DFT results

Task: estimate the GGA-PBEsol result for a free-standing 0.99 nm diameter [110] nanowire of cubic Ni in Fm-3m (18 atoms/cell, 300 K, I ∥ wire axis) (remark: not checked against measurements).
Answer: ballistic conductance 15.5 G₀, ballistic Landauer conductance per cross-sectional area G/A 1.57 ×10¹⁵ S/m², ballistic conductance per unit area relative to bulk 0.826, fraction of bulk conductivity at the same constant scattering time 0.776 and majority-spin fraction of the ballistic conductance 39 %

Q: What does PBEsol + non-self-consistent spin-orbit coupling on rescaled r²SCAN geometries give for a free-standing 0.59 nm diameter [111] nanowire of cubic Mo3Si in Pm-3n (16 atoms per unit cell, composition Mo12Si4, T = 300 K, transport along the wire axis) (remark: not checked against measurements; functionals differ widely on its moments; gapped, so only thermal carriers conduct and the value is very unsure)?
A: The ballistic conductance is 0.171 G₀, the ballistic Landauer conductance per cross-sectional area G/A is 0.0486 ×10¹⁵ S/m², the ballistic conductance per unit area relative to bulk is 0.0635 and the fraction of bulk conductivity at the same constant scattering time is 0.0043.

Q: What does PBEsol on rescaled r²SCAN geometries give for a free-standing 0.87 nm diameter [2-1-10] nanowire of Pd2Si in P-62m (27 atoms per repeat, as Pd18Si9, 300 K, current along the wire) (remark: not checked against measurements; partly reconstructed from the ideal cut; very sensitive to the Fermi level)?
A: The ballistic quantum conductance at ΔEF = -0.2 eV is 2.30 G₀, the ballistic quantum conductance at ΔEF = -0.1 eV is 1.55 G₀, the ballistic quantum conductance at ΔEF = +0.1 eV is 5.60 G₀ and the ballistic quantum conductance at ΔEF = +0.2 eV is 3.39 G₀.